Within PBEsol on HSE06 geometries, Pt on Si's site in β-Si3N4 (P63/m) (charge +1, spin 1/2, about Cs symmetry) is found to have an integrated spin density summed over all N sites of 0.59 electrons, an integrated spin density summed over all Pt sites of 0.35 electrons and an integrated spin density summed over all Si sites of 0.05 electrons. N on O's site next to a vacancy of O in Si2N2O (Cmc21) (charge 0, spin 1/2, about Cs symmetry) was studied in PBEsol on HSE06 geometries, where its integrated spin density summed over all N sites equals 0.96 electrons, its integrated spin density summed over all O sites equals 0.02 electrons and its integrated spin density summed over all Si sites equals 0.01 electrons. N on O's site next to P on Si's site in α-quartz SiO2 (P3221) (charge -1, spin 1/2, about C1 symmetry) was studied in r2SCAN on HSE06 geometries (remark: this charge is never the stable one), where its integrated spin density summed over all N sites equals 0.04 electrons, its integrated spin density summed over all O sites equals 0.45 electrons, its integrated spin density summed over all P sites equals 0.49 electrons and its integrated spin density summed over all Si sites equals 0.02 electrons.